DFT results

r2SCAN gives Ba₂PtCu (Amm2) a density of 7.200 g/cm^3, an average nearest-neighbour interatomic distance of 2.933 angstrom, a lattice constant a of 4.563 angstrom and a minimum distance from Pt to any other atom of 2.631 angstrom.
PBEsol predicts that MnPtGe (P6₃/mmc) has a density of 12.35 g/cm^3, an average nearest-neighbour interatomic distance of 2.559 angstrom, a lattice constant a of 4.280 angstrom, a unit-cell edge length c of 5.467 angstrom and an average Pt-site bond length (11 nearest neighbors) of 2.711 angstrom.
r2SCAN gives Al₅PAs₃Sb (Imm2) a density of 3.607 g/cm^3, an average nearest-neighbour interatomic distance of 2.466 angstrom, a lattice constant a of 4.056 angstrom, a cell length b of 4.057 angstrom, a unit-cell edge length c of 28.67 angstrom and an average Al-site bond length (4 nearest neighbors) of 2.485 angstrom.
HSE06 gives ε-FeSi (-1.5% uniaxial deformation along [110]) a density of 6.681 g/cm^3, an average nearest-neighbour interatomic distance of 2.235 angstrom, a minimum distance from Fe to its nearest neighbors of 2.225 angstrom, a distance from iron to the furthest atom in its first coordination sphere of 2.695 angstrom and an average lateral strain of 0.320 %. Experimentally, unstrained FeSi (P213) has a density of 6.1 g/cm³.
r2SCAN predicts that Ga₂AlB₂P₅ (R3m) (R3m ordered phase, 29% dissimilar pairs) has a density of 3.395 g/cm^3, an average nearest-neighbour interatomic distance of 2.133 angstrom, a lattice constant a of 3.600 angstrom and a unit-cell edge length c of 89.65 angstrom.
HSE06+D3 predicts that Hf₄O₄TeS₃ (Pmm2) has a density of 9.884 g/cm^3, an average nearest-neighbour interatomic distance of 2.337 angstrom, a lattice constant a of 3.562 angstrom, a cell length b of 7.189 angstrom and a unit-cell edge length c of 6.572 angstrom.
r2SCAN gives In₂NBi (P3m1) a density of 7.809 g/cm^3, an average nearest-neighbour interatomic distance of 2.497 angstrom, a lattice constant a of 3.442 angstrom, a unit-cell edge length c of 18.76 angstrom and a mean distance between the Bi site and its first-shell neighbors of 3.458 angstrom.
r2SCAN gives SrCaPd2Al6 (Amm2) a density of 4.114 g/cm^3, an average nearest-neighbour interatomic distance of 2.661 angstrom, a lattice constant a of 6.066 angstrom, a cell length b of 6.067 angstrom, a unit-cell edge length c of 11.02 angstrom and an average Pd-site bond length (5 nearest neighbors) of 2.525 angstrom.
PBEsol gives Li2ZnGeS4 (Aem2) a density of 2.955 g/cm^3, an average nearest-neighbour interatomic distance of 2.267 angstrom, a lattice constant a of 7.886 angstrom, a cell length b of 7.751 angstrom and a unit-cell edge length c of 10.30 angstrom. In experiments on Li2ZnGeS4 (α, orthorhombic), the density is 2.922 g/cm³ (X-ray density).
HSE06 gives CaSc₂O₄ (Fd-3m) a density of 3.464 g/cm^3, an average nearest-neighbour interatomic distance of 2.140 angstrom, a lattice constant a of 9.061 angstrom and an average Sc-site bond length (6 nearest neighbors) of 2.127 angstrom. Experiment gives CaSc2O4 (Pnma) a density of 3.89 g/cm³.
PBEsol predicts that K2SrNb2O7 (I4/mmm) has a density of 4.505 g/cm^3, an average nearest-neighbour interatomic distance of 2.139 angstrom, a lattice constant a of 3.977 angstrom, a unit-cell edge length c of 21.61 angstrom and an average Nb-site bond length (6 nearest neighbors) of 1.988 angstrom.
r2SCAN gives Pb₂SSe (R-3m) a density of 7.780 g/cm^3, an average nearest-neighbour interatomic distance of 3.020 angstrom, a lattice constant a of 4.297 angstrom, a unit-cell edge length c of 21.04 angstrom and a minimum distance from Pb to any other atom of 3.001 angstrom.
r2SCAN predicts that La2NiFeSi4 (Amm2) has a density of 5.722 g/cm^3, an average nearest-neighbour interatomic distance of 2.547 angstrom, a lattice constant a of 4.084 angstrom, a cell length b of 4.232 angstrom, a unit-cell edge length c of 16.95 angstrom and an average Ni-site bond length (4 nearest neighbors) of 2.337 angstrom.
r2SCAN predicts that Y₆IrSe₁₂ (R-3) has a density of 5.581 g/cm^3, an average nearest-neighbour interatomic distance of 2.701 angstrom, a lattice constant a of 12.22 angstrom and a unit-cell edge length c of 11.55 angstrom.
r2SCAN predicts that NiGe (F-43m) has a density of 5.986 g/cm^3, an average nearest-neighbour interatomic distance of 2.279 angstrom, a lattice constant a of 5.262 angstrom and a minimum distance from Ni to any other atom of 2.279 angstrom.
r2SCAN predicts that MgHfNbAg (P4mm) has a density of 8.785 g/cm^3, an average nearest-neighbour interatomic distance of 2.924 angstrom, a lattice constant a of 2.981 angstrom, a unit-cell edge length c of 8.584 angstrom and an average Nb-site bond length (12 nearest neighbors) of 3.040 angstrom.
r2SCAN gives Co₂Si (P6₃/mmc) a density of 7.813 g/cm^3, an average nearest-neighbour interatomic distance of 2.287 angstrom, a lattice constant a of 3.851 angstrom, a unit-cell edge length c of 4.829 angstrom and a mean distance between the Co site and its first-shell neighbors of 2.463 angstrom. As measured, Co2Si (α (orthorhombic), Pnma) has a density of 7.42 g/cm³.
r2SCAN predicts that Mg₃NbIr₄ (Cmmm) has a density of 12.84 g/cm^3 and an average nearest-neighbour interatomic distance of 2.682 angstrom.
r2SCAN predicts that La₄PTe₂O (P2/m) has a density of 6.384 g/cm^3, an average nearest-neighbour interatomic distance of 2.891 angstrom, a lattice constant a of 7.219 angstrom, a cell length b of 4.220 angstrom, a unit-cell edge length c of 7.721 angstrom and an angle between the a and c axes of the conventional cell of 108.4 deg.
r2SCAN predicts that PbCrF₆ (R-3m) has a density of 6.078 g/cm^3, an average nearest-neighbour interatomic distance of 1.937 angstrom, a lattice constant a of 7.155 angstrom, a unit-cell edge length c of 6.898 angstrom and an average Pb-site bond length (12 nearest neighbors) of 2.717 angstrom.
r2SCAN gives PbSnZnS₃ (I4mm) a density of 5.662 g/cm^3, an average nearest-neighbour interatomic distance of 2.443 angstrom, a lattice constant a of 4.095 angstrom, a unit-cell edge length c of 17.05 angstrom and a mean distance between the S site and its first-shell neighbors of 2.679 angstrom.
r2SCAN predicts that Ni₂AgAl₄ (R-3m) has a density of 4.952 g/cm^3, an average nearest-neighbour interatomic distance of 2.434 angstrom, a lattice constant a of 3.870 angstrom, a unit-cell edge length c of 25.84 angstrom and an average Ag-site bond length (8 nearest neighbors) of 2.776 angstrom.
PBEsol gives PtAu₅ (P2/m) a density of 19.35 g/cm^3, an average nearest-neighbour interatomic distance of 2.849 angstrom, a lattice constant a of 4.117 angstrom, a cell length b of 4.092 angstrom, a unit-cell edge length c of 6.339 angstrom and an angle between the a and c axes of the conventional cell of 108.5 deg.
r2SCAN predicts that CaAu₅Pb₂ (Immm) has a density of 12.79 g/cm^3, an average nearest-neighbour interatomic distance of 2.888 angstrom, a lattice constant a of 4.002 angstrom, a cell length b of 6.762 angstrom, a unit-cell edge length c of 13.81 angstrom and an average Pb-site bond length (7 nearest neighbors) of 3.078 angstrom.